{"compound": "hexagonal ErPdSn", "space_group": "No. 189", "method": "MS1", "magnetic moment per atom [μB/atom]": 0.99}
{"compound": "orthorhombic GdGaAl3", "space_group": "No. 42", "method": "PBEsol+SOC", "magnetic moment per atom [μB/atom]": 1.37}
{"compound": "tetragonal gadolinium orthovanadate (GdVO4)", "space_group": "No. 125", "system": "-1% uniaxial strain along [110]", "method": "MGGAC", "magnetic moment per atom [μB/atom]": 1.17}
{"compound": "hexagonal MnCo5", "space_group": "No. 189", "method": "optB88-vdW", "remark": "doubtful", "magnetic moment per atom [μB/atom]": 0.49}